First-principles data

InGaZnO<sub>4</sub> in a low-density amorphous state at 5.53 g/cm³, O atom (neighbours In at 2.13 Å (which has 5 O), In at 2.17 Å (3 O), In at 2.24 Å (5 O), In at 2.62 Å (6 O); 2.59 Å from the defect) at an O vacancy holding one H (charge 0; as H on metal; the missing O was bonded to 2 In and 1 Zn; nearest metals Zn at 1.9 Å, In at 2.2 Å, In at 2.2 Å, In at 3.2 Å and Zn at 3.2 Å)
functional: LAK on r2SCAN geometries
remark: not checked against measurements; a learned potential made the glass; it may ionize in a larger cell; this form is never the stable one in HSE06
Fermi contact coupling A<sub>iso</sub> of ¹⁷O: -49.2 MHz
smallest-magnitude principal value of the ¹⁷O hyperfine tensor: -39.7 MHz
intermediate-magnitude ¹⁷O A-tensor principal component: -39.8 MHz
largest-magnitude principal value of the ¹⁷O hyperfine tensor: -68.1 MHz